At the DFT-PBE level, a substitutional O impurity at the N site (site 1 of 3) in Hf$_3$CN$_2$ in P2/m (1 out of 8) (remark: doubtful: it includes the strain energy of another functional's geometry) shows a ΔE$_{sub}$ of -1.1 eV.
At the r2SCAN0 level, P substituting for As in BiRu2AsO6 in R3 (1 in 4) shows a computed largest gap near E$_F$ of 1.841 eV and a computed HOMO-LUMO gap of 0.910 eV.